Computed values

- prereaction complex for gas-phase formation of Ta(NH2)2F3 and HF from Ta(NH2)F4 and NH3 by protonolysis, singlet: ωB97M-V//ωB97X-D3(BJ) (remark: not checked against measurements) enthalpy relative to the separated reactants at 298 K -101.0 kJ mol⁻¹
- post-reaction complex of the ligand exchange RuHCl(CO)3 + SiH4 → RuH2(CO)3 + SiH3Cl in the gas phase, singlet: ωB97M-V//ωB97X-D3(BJ) (remark: not checked against measurements) enthalpy relative to the separated reactants at 298 K -99.0 kJ mol⁻¹
- prereaction complex for gas-phase formation of RuClI(CO)3 and HCl from RuCl2(CO)3 and HI by protonolysis, singlet: PW6B95-D3(BJ)//ωB97X-D3(BJ) (remark: not checked against measurements) enthalpy relative to the separated reactants at 298 K -61.5 kJ mol⁻¹
- reactant complex of the gas-phase abstraction Hf(N(CH3)2)3Cp + CH3 → Hf(CH3NCH2)(N(CH3)2)2Cp + CH4, doublet: r2SCAN-D4//ωB97X-D3(BJ) (remark: not checked against measurements) enthalpy relative to the separated reactants at 298 K -7.0 kJ mol⁻¹
- prereaction complex for gas-phase formation of Ta(CH3CH2O)Cl4 and HCl from TaCl5 and CH3CH2OH by protonolysis, singlet: ωB97M-V//ωB97X-D3(BJ) (remark: not checked against measurements) enthalpy relative to the separated reactants at 298 K -94.4 kJ mol⁻¹
- the reactant complex of the gas-phase protolysis Al(OH)Cl2 + H2O → Al(OH)2Cl + HCl, singlet: r2SCAN-D4//ωB97X-D3(BJ) (remark: not checked against measurements) enthalpy relative to the separated reactants at 298 K -108.3 kJ mol⁻¹
- product complex of the gas-phase protolysis Cu(hfac)(vtms) + HI → Cu(vtms)I + Hhfac, singlet; Hhfac: hexafluoroacetylacetone (enol), hfac: hexafluoroacetylacetonate, vtms: vinyltrimethylsilane, SiC5H12: PBE0-D3(BJ)//ωB97X-D3(BJ) (remark: not checked against measurements) enthalpy relative to the separated reactants at 298 K -41.5 kJ mol⁻¹
- the reactant complex of the gas-phase protolysis MoCl4 + PH3 → Mo(PH2)Cl3 + HCl, triplet: PW6B95-D3(BJ)//ωB97X-D3(BJ) (remark: not checked against measurements) enthalpy relative to the separated reactants at 298 K -63.1 kJ mol⁻¹
- reactant-side complex (gas-phase insertion, TiI4 + SiHCl → Ti(SiHClI)I3), singlet: PBE0-D3(BJ)//ωB97X-D3(BJ) (remark: not checked against measurements) enthalpy relative to the separated reactants at 298 K -89.9 kJ mol⁻¹
- an intermediate of the gas-phase ligand exchange IrH3F3 + SiH4 → IrH4F2 + SiH3F, quartet, whose only reacting bonds are the old Ir-F and the new Si-F: PBE0-D3(BJ)//ωB97X-D3(BJ) (remark: not checked against measurements; a species has a lower, rearranged form; strong spin-orbit coupling is left out; a species is a high-lying quartet, not what would really form) enthalpy relative to the separated reactants at 298 K -56.3 kJ mol⁻¹
- the reactant complex of the gas-phase protolysis Ta((CH3)3CN)(N(CH3)2)3 + (CH3)2NNH2 → Ta(CH3N(CH3)NH)((CH3)3CN)(N(CH3)2)2 + HN(CH3)2, singlet: PBE0-D3(BJ)//ωB97X-D3(BJ) (remark: not checked against measurements) enthalpy relative to the separated reactants at 298 K -37.8 kJ mol⁻¹
- pre-reaction complex of the gas-phase ligand exchange TiH3I + BH3 → TiH4 + BH2I, singlet: r2SCAN-D4//ωB97X-D3(BJ) (remark: not checked against measurements) enthalpy relative to the separated reactants at 298 K -262.3 kJ mol⁻¹